DFT results

compound, system, functional, remark, result
amorphous InGaZnO4 surface bearing 6.9 OH groups per nm², "reaction O-H* + Ru(EtCp)2 → O-Ru(EtCp)* + EtCpH (Ru(EtCp)2 = bis(ethylcyclopentadienyl)ruthenium), 1.16 nm² periodic slab model", r²SCAN+rVV10, not checked against measurements; one patch of a glass that a learned potential made; the slab has a lower form, "ΔE_r for forming the adsorbed products from the non-interacting reactants -0.09 eV; ΔE_r for non-interacting reactants going to non-interacting products 1.68 eV; energy of the separated products relative to the separated reactants, with surface annealing 1.50 eV; reaction energy for desorption of the gaseous product 1.77 eV"
a-MoO3 with 4.1 OH/nm² (Mo native oxide model), "reaction Ru(dmbd)(CO)3 → C9H9O3Ru* + H* (by C-H scission; Ru(dmbd)(CO)3 = tricarbonyl(2,3-dimethylbutadiene)ruthenium), 1.46 nm² periodic slab model", optB88-vdW//r²SCAN+rVV10, not checked against measurements; one patch of a glass that a learned potential made, ΔE_r for forming the adsorbed products from the non-interacting reactants -0.77 eV